C₁₆H₂₄AgKN₄O₁₂ [I4/m] by r2SCAN+rVV10 → stiffness matrix element C16 -6.7 GPa